Calculated properties

hexagonal GST124 in R$\bar{3}$m, No. 166, temperature: 600, bands: hse06, doping: 19 by Boltzmann transport in two models of scattering (r2SCAN's bands fitted to HSE06's, with spin-orbit coupling) => two-signed Seebeck coefficient at 600 K -41 μV K⁻¹